Calculated properties

crystal & space group & case & functional & remark & result \\
\hline
indium gallium oxide (amorphous, 2 In per 1 Ga) & - & O atom (bonded to 1 In and 2 Ga at 1.86 to 2.05 Å), undefected host, quenched structure no. 2 & r²SCAN & such values missed their lab check; a learned potential made the glass & ¹⁷O quadrupole coupling C_Q (eQV_zz/h) 5.57 MHz; asymmetry parameter η of the electric field gradient tensor 0.36 \\
amorphous In-Ga-Zn-O (In:Ga:Zn = 5:1:3) & - & O atom (neighbours Ga at 1.93 Å (which has 5 O), Zn at 2.04 Å (4 O), Zn at 2.08 Å (5 O), In at 2.21 Å (6 O)), sample 3, generated by quenching, no defect introduced, smeared by 1 eV, energy axis anchored to the peak position measured for ZnO & LAK with a full core hole on r2SCAN geometries & such values missed their lab check; a learned potential made the glass & onset energy of the oxygen K-edge NEXAFS spectrum at the 0.25 Mb level 531.65 eV; spectral centroid Ec of the oxygen K-edge absorption in the range 528 to 548 eV 538.78 eV; energy position of peak 1 of 4 in the O K-edge X-ray absorption near-edge structure 533.7 eV; energy of the 2nd of 4 peaks in the O K-edge XANES 537.1 eV; E_peak (O K-edge absorption, peak 3 of 4) 541.3 eV; photon energy of the 4th of 4 absorption maxima at the oxygen K edge 546.7 eV \\
Mo & #229 & dissolved Rh & optB86b-vdW on r2SCAN geometries & the same calculation in r2SCAN missed its lab check on differences between solutes & equilibrium activation enthalpy of vacancy-assisted diffusion, with its most stable site as the zero of energy 3.56 eV \\
MgO & - & point defect C_O, charge 0, spin 1, about D3d symmetry, nucleus: O with 6 Mg at 2.08 to 2.11 Å, 3.03 Å from the atom with the most spin, mean of 6 alike & PBEsol on HSE06 geometries & - & a_iso(¹⁷O) -0.23 MHz; ¹⁷O anisotropic HFCC A_aniso (A∥ = A_iso + 2A_aniso) -1.17 MHz; CQ(¹⁷O) 0.47 MHz; N↑ − N↓ in the atom's Voronoi cell 0.011 electrons \\
TaC & Fm-3m & randomly placed Ru atoms on Ta sites, 2.9 per 100 lattice sites, or 6% of the Ta sites & GGA-PBEsol & - & electronic density of states at the Fermi energy, N(EF) 0.30 states/(eV atom) \\
a-TiO2 with an OH site density of 4.1 sites/nm² & - & reaction BuPO3H2* → BuPO3H2 at a full inhibitor layer of butylphosphonic acid (bound by BuPO3H2 + OH* → PC4H10O3* + H2O; 3.4 per nm²), 1.46 nm² supercell & optB88-vdW//r2SCAN+rVV10 & r2SCAN+rVV10 missed its lab check on layers' densities and losses; one patch of a glass that a learned potential made & ΔEr (products adsorbed on the surface) 1.19 eV; reaction energy including product desorption 2.93 eV; reaction energy for desorption of the gaseous product 1.74 eV \\
reaction Ni(acac)2* → Ni(CH3C(O)CC(CH3)O)(acac)* + H* on Al/Ni-terminated NiAl(110) precovered with 7.3 CH3 per nm² & - & 1.64 nm² cell, acac: acetylacetonate & rev-vdW-DF2 & this method missed its lab check on clean surfaces' barriers & forward activation barrier from the adsorbed reactant 2.14 eV; saddle-point energy with respect to the gaseous reactant 1.25 eV \\
amorphous Si3N4 functionalized with fluorine at 4.3 atoms/nm² and NH at 4.3 groups/nm² & - & (dimethylamino)trimethylsilane adsorbed, 1.16 nm² supercell & rev-vdW-DF2//r2SCAN+rVV10 & not checked against measurements; one patch of a glass that a learned potential made; the slab has a lower form & adsorption energy of the intact molecule, negative when bound -0.70 eV \\
4H-SiC & #186 & point defect W_Si, quasi-cubic Si site, spin moment 1 μB in charge state +1 and 2 μB in charge state 0 & HISS & such values missed their lab check & ΔE_rel at q = +1, initial geometry q = 0 0.37 eV; Huang–Rhys factor in charge state +1, starting from the geometry of charge state 0 5.3; accepting-mode phonon energy ħΩ for charge state +1, along the +1/0 configuration coordinate 62 meV; ΔE_rel at q = 0, initial geometry q = +1 0.36 eV; Huang–Rhys factor in charge state 0, starting from the geometry of charge state +1 5.2; accepting-mode phonon energy ħΩ for charge state 0, along the +1/0 configuration coordinate 60 meV \\
clean Ru(0001) & - & MoCl5 adsorbed on a full inhibitor layer of (dimethylamino)trimethylsilane (bound by SiMe3(NMe2) → SiC5H14N* + ½ H2; 1.9 per nm²), less one molecule per cell,, 1.57 nm² supercell & r2SCAN+rVV10 & not checked against measurements & adsorption energy of the intact molecule, negative when bound -6.14 eV \\
LiRh2Si2 & #127 & r2SCAN lattice parameters and atomic positions & LAK + Boltzmann transport with a constant mean free path & not checked against measurements & transverse orbital magnetoresistance Δρ/ρ at Bλ = 100 T nm (averaged over three axes) 1.9 %; transverse orbital magnetoresistance Δρ/ρ at Bλ = 1000 T nm (averaged over three axes) 40 %; longitudinal Lorentz-force magnetoresistance Δρ/ρ0 (three-axis mean, B × mean free path = 100 T nm) 0.94 %; longitudinal Lorentz-force magnetoresistance Δρ/ρ0 (three-axis mean, B × mean free path = 1000 T nm) 19 % \\
H/W(110) at a coverage of 28.3 atoms/nm² & - & recoil ejection of H from the surface, outermost H atom with 1 H-W bond to the surface, recoil along the outward surface normal, 0.85 nm² cell, 0 K & r2SCAN molecular dynamics & not checked against measurements & estimated kinetic energy remaining in the outward motion of H once free of the surface, given a recoil of 2.563 eV 0.08 eV; estimated kinetic energy remaining in the outward motion of H once free of the surface, given a recoil of 3.762 eV 1.28 eV \\